Simulation summary

| Compound | Symmetry | Case | Functional | Remark | Result |
|---|---|---|---|---|---|
| Y6MoO12 | R-3 | Hf substituting for Y, 1 in 12 | B1WC | doubtful | computed largest gap near E$_F$ 2.017 eV |
| hexagonal La$_2$Rh$_3$Zn | P6$_3$/mmc | - | PET-OMat-S (machine-learned potential) | - | lowest zone-center optical phonon frequency (negative if imaginary) 21.44 cm⁻¹ |
| orthorhombic potassium calcium trichloride (KCaCl$_3$) | Cmcm | - | DD-r²SCANH | doubtful: the step to a band edge, which was taken from another method's bands, may not hold here | computed largest gap near E$_F$ 8.814 eV; computed E$_{LUMO}$ − E$_{HOMO}$ 8.814 eV |
| monoclinic Sc$_5$GaN$_6$ (010) surface | C2/m | 4.7 Å thick | MACE-MPA-0 (machine-learned potential) | - | surface energy γ 2.72 J/m² |
| orthorhombic ZrPdSn (010) surface | Pnma | 9.0 Å thick | HSE12s | - | workfunction 4.37 eV |
| tetragonal Sc$_5$In$_2$Al (100) surface | I4/mmm | 6.7 Å thick | r²SCAN+D3(BJ)-ATM | - | DOS within ~0.2 eV of E$_F$ 1.357 states/eV per atom |
| orthorhombic BaP$_2$O$_4$H$_4$ | Ccce | Cl atom occupying an O lattice site, 1 of 16 replaced | LMBJ | doubtful | computed largest gap near E$_F$ 3.939 eV |
| monoclinic NaY$_2$AgSe$_4$ | P2/m | neutral Ag antisite on the Y site (site 1 of 2), 32-atom supercell, referenced to the pure elements | HSE06 | doubtful: it includes the strain energy of another functional's geometry | ΔE$_f$ 6.63 eV |